Task: estimate the AM05 result for the (110) face of Sr-Cu-In compound Sr₃Cu₂In₄ in C2/m (thickness t = 4.3 Å).
Answer: electronic density of states near the Fermi level (within about 0.2 eV) 0.419 states/eV per atom

Q: What does r²SCAN give for Hf₂Co₆B (hafnium cobalt boride) in Fm-3m?
A: The electronic density of states near the Fermi level (within about 0.2 eV) is 0.287 states/eV per atom, the spin polarisation near the Fermi level is -84.49 % and the maximum local spin moment is 0.714 Bohr magnetons.

Q: What does r²SCAN give for the (010) face of Ag₂Te₃ (silver telluride) in Immm (thickness t = 4.3 Å)?
A: The avg. NN distance r_NN is 2.735 Å, the z_max − z_min of the slab's atomic positions is 3.313 Å and the minimum distance between any two atoms is 2.694 Å.

Task: estimate the SevenNet-l3i5 (machine-learned potential) result for the (100) surface of MgBeZn2O4 in I-42m (6.6 Å film).
Answer: surface energy 2.50 J/m²

Q: What does HSE06 give for the (001) surface of Ni2Cu in C2/c (4.0 Å film) (remark: doubtful: the cells may be in different spin or electronic states, so their differences needn't come from the stated change)?
A: The net spin moment is 0.66 μ_B/atom.

Task: estimate the r²SCAN result for Cd₅HgO₆ (cadmium mercury oxide) in C2/m.
Answer: atomic volume 13.3 A^3/atom

Q: What does PBEsol give for KRbSn₂SO₂ in C2/m?
A: The hole conductivity effective mass (directional harmonic mean) is 0.106 m_0.

Task: estimate the PBEsol result for CaAs2 in Pnma.
Answer: frequency of the lowest Γ-point optical mode (negative values denote imaginary frequencies) 53.21 cm^-1